Simulation summary

PBEsol+DMFT gives the (010) monoclinic SrMn2F6 surface in C2/m (slab thickness = 8.1 Å) (remark: not the ground state) a largest screened d-shell local moment in the paramagnetic phase of 4.922 μB and a largest equal-time local magnetic moment of any d shell of 4.930 μB. HSE06 hybrid DFT predicts that Ni substituting for Ir in IrIn6 in P4/mmm (1 in 4) has a mean density of states in a window of roughly ±0.4 eV centred on EF of 0.401 states/eV per atom. r2SCAN meta-GGA predicts that rhombohedral aluminium in R-3m has a computed band gap Eg of 0.00 eV. When Al (Fm-3m) is measured, the band gap is 0 eV (a metal, no gap). r²SCAN+rVV10+SOC predicts that orthorhombic Ta3Ti2WRu6 in Imm2 has a mean density of states in a window of roughly ±0.4 eV centred on EF of 0.582 states/eV per atom. r2SCAN meta-GGA predicts that a Sn_{Sc} center in hexagonal scandium monoarsenide in P6_3/mmc (sublattice concentration 1/16) has a mean density of states in a window of roughly ±0.4 eV centred on EF of 0.193 states/eV per atom. DFT-LDA gives the (100) orthorhombic Mg2HgZn2Te5 surface in Imm2 (slab thickness = 8.9 Å) (remark: doubtful: it includes the strain energy of another functional's geometry) a γ_surf of 0.42 J/m². PBEsol+SOC predicts that a V_{O} (q = 0) center (site 2 of 5) in monoclinic LiUBO5 in P2_1/c (periodic cell with 32 atoms) (remark: doubtful: the moment doesn't fit the electron count, so bands are partly filled on this k-mesh) has a computed largest spacing between adjacent energy levels near the Fermi level of 1.932 eV and a computed highest occupied to lowest unoccupied eigenvalue gap of 0.000 eV. r2SCAN meta-GGA predicts that a Se_{O} center (site 2 of 3) in monoclinic barium tungsten oxide in P2_1/m (sublattice concentration 1/16) has a substitution energy of 3.33 eV. SevenNet-0 (machine-learned potential) gives an Ag_{Mg} center in rhombohedral MgRh2Bi4 in R-3m (sublattice concentration 1/4) a substitution energy of 0.72 eV. BEEF-vdW predicts that monoclinic Pd7Cu3 in C2/m has a mean density of states in a window of roughly ±0.4 eV centred on EF of 1.012 states/eV per atom. r2SCAN meta-GGA gives a thin film exposing the (110) face of Ta3Ag2 (approximately 7 Å thick, with Cu on the outermost Ag sites) a work function Φ of 4.54 eV. r2SCAN meta-GGA gives a S_{O} center in tetragonal Sr2ZrAlO6 in I4/mmm (sublattice concentration 1/18) a mean density of states in a window of roughly ±0.4 eV centred on EF of 0.477 states/eV per atom. vdW-DF-cx gives a C_{O} center in eta-carbide-type Ti3Cu3O (sublattice concentration 1/4) a mean density of states in a window of roughly ±0.4 eV centred on EF of 0.880 states/eV per atom. DFT (PBEsol) predicts that monoclinic Sn2GeSi4C3 in Cm has an average volume per atom of 15.3 Å³/atom. MGGAC predicts that orthorhombic monostrontium ruthenate in Imma has a computed band gap Eg of 0.00 eV. Experiment gives SrRuO3 (Pnma) a band gap of 0 eV (a metal, no gap). HSE06 hybrid DFT predicts that a freestanding sheet of monoclinic FeNb2S6 in C2/m (2 monolayers) (remark: doubtful: the cells may be in different spin or electronic states, so their differences needn't come from the stated change) has a mean density of states in a window of roughly ±0.2 eV centred on EF of 0.081 states/eV per atom and a spin polarization near the Fermi level of -5.09 %.